crystal & theory & −ΔE$_{ads}$(CF$_4$) [kJ/mol] & D$_{calc}$ [g/cm3] & diameter of the largest sphere that fits in the pores [Å] & limiting pore aperture [Å] \\
\hline
Rh2(fumarate)(fumarate)(tetrazine) & r²SCAN-D4 & 23.7 & 1.13 & 6.94 & 5.3 \\